Computed values

Compound  Space group  System  Method  Remark  Result
the Si-terminated fluorite CoSi2(111) / 8.2 N atoms per nm² / Si-terminated fluorite CoSi2(111) junction  -  listed from the bottom up, close-packed rows parallel, the two leads twinned  RPBE  the same calculation in r2SCAN missed its lab check; an idealized interface; a lower structure may exist  minimum work of separation 1.55 J/m^2
TaN  P-62m  O migration by the interstitial mechanism, on the way O takes a site of N and pushes that atom out, in the fastest direction, along [001], under 1 bar each of H2O and H2, as if the solution stayed dilute and no compound formed  PBEsol + harmonic transition-state theory on rescaled r2SCAN geometries and vibrations  not checked against measurements; a lower path may have been missed  log₁₀ of the permeability Φ (atoms m⁻¹ s⁻¹) at 100 °C -47.2; log₁₀ of the permeability Φ (atoms m⁻¹ s⁻¹) at 400 °C -16.8; log₁₀ of the permeability Φ (atoms m⁻¹ s⁻¹) at 800 °C -2.6
initially bare Mo(110), after adsorbing 21.5 H per nm²  -  reaction H(g) → H(surface), 0.84 nm² cell  rev-vdW-DF2//r2SCAN+rVV10  r2SCAN+rVV10 missed its lab check  mean ΔE$_{rxn}$ from zero up to this coverage -2.89 eV
the reaction Rh(cod)(Cp)* + H* → Rh(cod)* + CpH* on Rh(211)  -  cod: 1,5-cyclooctadiene  r2SCAN+rVV10//rev-vdW-DF2  the same calculation in rev-vdW-DF2 missed its lab check; the saddle is only one stage's, and another may be higher; a lower path, on which other bonds change too, may exist; DFT didn't follow the whole path; the slab's lower magnetic state isn't used  barrier height from the separately adsorbed reactants 0.98 eV
SiH$_3$Cl* dissociation to SiH$_3$* + Cl* on the CoSi(100) surface exposing both Co and Si  -  -  RPBE//rev-vdW-DF2  it probably has a faster way to split  transition-state energy relative to the adsorbed reactant 0.38 eV; energy of the activated complex relative to the reactant in the gas phase -0.36 eV
amorphous Si3N4 with 4.3 NH2 and 4.3 NH per nm²  -  reaction N-H* + PH3 → N-PH2* + H2, 1.16 nm² cell  HSE06-D3(BJ)//r2SCAN+rVV10  not checked against measurements; its edge-sharing tetrahedra may be unusually reactive; one patch of a glass that a learned potential made; the slab has a lower form  energy of the adsorbed products relative to the separated reactants 0.13 eV; overall energy change of reaction from isolated reactants to isolated products 0.25 eV; desorption energy of the gaseous by-product 0.12 eV
fragmentation of gaseous MoO(OH)$_2$ into MoO(OH) and OH⁻ upon electron capture  -  -  B2GP-PLYP-D3(BJ)//ωB97X-D3(BJ)  not checked against measurements; a ground state's spin is unsure  reaction threshold energy from thermochemistry at 0 K 2.66 eV
electron-induced dipolar dissociation of gaseous SbOF$_3$ into F⁻ and SbOF$_2$⁺  -  -  CCSD(T)//ωB97X-D3(BJ)  not checked against measurements; a ground state's spin is unsure  reaction threshold energy from thermochemistry at 0 K 11.79 eV
o-HfO$_2$  Pca2$_1$  migration of the In interstitial, path: the lowest for long-range travel along one line, charge +1  r²SCAN  a rival form or path lies close; not checked against measurements  migration barrier at a hydrostatic volumetric strain of -1.5% 1.473 eV; migration barrier at a hydrostatic volumetric strain of +1.5% 1.266 eV; activation energy for migration under -2% biaxial strain in the (001) plane 1.881 eV; diffusion barrier under uniaxial [100] loading, strain -1% 1.533 eV; diffusion barrier under uniaxial [100] loading, strain +1% 1.193 eV
reaction Ru(PhEt)(chd)* → Ru(cyclo[C(CHCH3)CHCHCHCHCH])(chd)* + H* on Ru(0001) precovered with 3.8 NH per nm²  -  1.59 nm² cell, PhEt: ethylbenzene, chd: 1,3-cyclohexadiene  harmonic transition-state theory on optB88-vdW//rev-vdW-DF2  the same calculation in rev-vdW-DF2 missed its lab check on clean surfaces' barriers; any barrier to entering the layer is left out; may be too fast, as any rise to the separated fragments isn't counted  log10 γ (reaction probability per gas-phase collision with the surface, no blocking by the layer, 300 °C) 0.0
amorphous oxide with a metal composition of In:Ga:Zn = 1:1:2  -  metal atom (of those within 4 Å) whose 1s level changes most at an O vacancy (charge +2)  HSE06 ΔSCF on r2SCAN geometries  not checked against measurements; a learned potential made the glass; some sites include a lasting rearrangement of the glass  1σ spread of the Zn 2p core-level binding-energy shift over 9 sites where that atom is Zn 0.17 eV
initially bare TiN(100), then modified (N replaced by 3 F: 5.6 per nm²)  -  recoil ejection of F from the surface, kick along the outward normal to the F atom, which has 1 F-Ti bond to the surface and lies 0.02 Å below the highest atom, 0.71 nm² cell at 0 K  r²SCAN  not checked against measurements  unrelaxed removal energy of neutral F (all atoms fixed) 6.20 eV
amorphous Ga2O3  -  O atom (bonded to 3 Ga at 1.88 to 1.90 Å), defect-free, quenched sample 4  LAK on r2SCAN geometries  such values missed their lab check; a learned potential made the glass  ¹⁷O C_Q 5.45 MHz
F adatom on a freestanding InSe monolayer  -  -  rev-vdW-DF2  the same atoms are lower as another defect; not checked against measurements  E$_f$(q = 0), F$_2$ gas reference -1.35 eV
4H-SiC  -  nearest-neighbor Va$_\text{Si}$–F$_\text{i}$ pair, 4H polytype, charge 0, spin 3/2, on the hexagonal site of Si, about Cs symmetry, nucleus: C with 4 Si at 1.88 to 1.89 Å, 2.87 Å from the atom with the most spin, mean of 2 alike  HSE06  a state with opposed spins is lower; not HSE06's ground state  principal ¹³C hyperfine coupling constant of smallest magnitude 4.08 MHz; intermediate-magnitude principal value of the ¹³C hyperfine tensor 4.15 MHz; principal ¹³C hyperfine coupling constant of largest magnitude 8.16 MHz; core polarisation term of the ¹³C isotropic HFCC -1.24 MHz
gaseous Mn(allyl)2⁻  -  anion of: bis(allyl)manganese  ωB97M-V//ωB97X-D3(BJ)  a ground state's spin is unsure  ground-state multiplicity 5
Cu2Al3  P-3m1  r2SCAN structure  PBEsol  -  areal ballistic conductance for transport normal to the (0001) plane 0.574 ×10¹⁵ S/m²; areal ballistic conductance for transport normal to the (10$\bar{1}$0) plane 0.592 ×10¹⁵ S/m²; areal ballistic conductance for transport normal to the (11$\bar{2}$0) plane 0.589 ×10¹⁵ S/m²; areal ballistic conductance for transport normal to the (10$\bar{1}$1) plane 0.588 ×10¹⁵ S/m²
gas-phase ion-pair formation e⁻ + SiMe2(OSiH3) → SiMe2⁺ + SiH3O⁻ + e⁻  -  -  CCSD(T)//ωB97X-D3(BJ)  not checked against measurements  reaction threshold energy from thermochemistry at 0 K 9.17 eV
TiCl4  P21/c  -  optB88-vdW//rev-vdW-DF2  not checked against measurements; has imaginary modes  Gibbs free energy of formation at 200 °C from solid Ti and Cl$_2$ gas at 1 bar (harmonic approximation) -1.543 eV per atom; Gibbs free energy of formation at 300 °C from solid Ti and Cl$_2$ gas at 1 bar (harmonic approximation) -1.488 eV per atom; Gibbs free energy of formation at 400 °C from solid Ti and Cl$_2$ gas at 1 bar (harmonic approximation) -1.435 eV per atom
Al(C2H5)2Cp adsorbed on Al/Ni-terminated NiAl(110)  -  -  r2SCAN+rVV10//rev-vdW-DF2  the same calculation in rev-vdW-DF2 missed its lab check on binding energies; some starts fell apart, so it may be short-lived  Gibbs adsorption energy within the harmonic approximation at 200 °C and 10 Pa -0.25 eV; Gibbs adsorption energy within the harmonic approximation at 300 °C and 10 Pa 0.06 eV; Gibbs adsorption energy within the harmonic approximation at 400 °C and 10 Pa 0.37 eV
diamond cubic Si  -  nearest-neighbor In$_\text{Si}$–C$_\text{i}$ pair, ground-state configuration in each charge state  r²SCAN  -  defect relaxation volume for q = 0 19.2 Å3; lower bound over defect orientations of the formation energy change per unit tensile biaxial strain in the (001) plane, defect charge 0 -223 meV/%; maximum dE_f/dε over defect orientations for biaxial tensile strain in the (001) plane, charge state 0 5 meV/%; dE_f/dε for uniaxial stress ∥ [110] (ε > 0 in tension, q = 0, min. over orientations) -145 meV/%; dE_f/dε for uniaxial stress ∥ [110] (ε > 0 in tension, q = 0, max. over orientations) 65 meV/%
one hafnium atom on an unsupported 1H-MoS$_2$ monolayer with a pair of sulfur vacancies stacked directly above one another in the two faces  -  -  rev-vdW-DF2 on r2SCAN+rVV10 geometries  the same calculation in r2SCAN+rVV10 missed its lab check  binding energy at the global-minimum site with respect to the free atom, positive if bound 6.17 eV; E$_{TS}$ − E$_{free}$ atom for penetration through the sheet -2.24 eV; energy change from an adatom on the pristine sheet to the most stable site -3.56 eV; energy at the top of the pass-through path measured from the adatom state on the pristine monolayer 0.38 eV
neutral H atom interacting with a neutral Hf atom in vacuum  -  zero of energy at infinitely separated atoms, lowest electronic state obtained  scalar-relativistic ωB97M-V  not checked against measurements  E$_{int}$ at R = 0.07 Å 7912.5 eV; E$_{int}$ at R = 0.1 Å 4513.8 eV; E$_{int}$ at R = 0.125 Å 3098.6 eV; E$_{int}$ at R = 0.15 Å 2229.4 eV; E$_{int}$ at R = 0.2 Å 1247.1 eV; E$_{int}$ at R = 0.25 Å 754.0 eV
unsupported (001) nanosheet comprising 6 cationic layers of orthorhombic Pca21-ZrO$_2$  -  bulk P ∥ c, 3 H$_2$O/face taken up in a 27 Å² cell, P+ and P− faces as cut  PBEsol on r2SCAN+rVV10 geometries  the same calculation in r2SCAN+rVV10 missed its lab check; the film left that phase as it relaxed, and what it became depends on the search; rough, as the bare film leaves this phase  energy of adsorption on the initially bare film, per H$_2$O (negative when energetically favoured) -1.212 eV